Computed values

V₂MnBaK₂O₈ in P3̄m1, -1% biaxial strain in the (11-20) plane | DFT-r2SCAN | ε⊥ (normal to the (112̄0) plane): 0.707 %